Calculated properties

PBE predicts that HfO₆Sr₂Ti (space group P4/mmm) has an a of 4.065 Å, a c of 8.055 Å, a ρ_calc of 6.208 g/cc, a mean distance to the closest neighbouring atom of 2.152 Å, a distance from hafnium to the closest atom in its first coordination shell of 2.032 Å and a maximum first-shell bond length around hafnium of 2.099 Å. PBE predicts that a sheet of FeI2 has a net magnetization of 1.3 Bohr magnetons per atom. r²SCAN gives Ag₃CoCu₂Sn₆ (space group P3̄m1) a DOS within ~0.4 eV of EF of 0.421 states/eV per atom. PBEsol predicts that GeHfSiTa (space group Pm) has a ρ_calc of 11.70 g/cc, a mean distance to the closest neighbouring atom of 2.546 Å, an a of 5.131 Å, a unit-cell parameter b of 3.778 Å, a c of 7.210 Å and a β (conventional cell) of 110.8 deg.